Computed values

PBEsol on rescaled r2SCAN geometries gives a free-standing 0.75 nm thick (101) film of CuAl2 (space group I4/mcm) (12 atomic layers, both faces Al-terminated and cut 0.34 Å above the next Cu layer, with 4.3 F atoms/nm² adsorbed in an ordered layer on the top face) (remark: this method missed its lab check on elements' work functions) a work function (mean of the top and bottom faces) of 4.88 eV.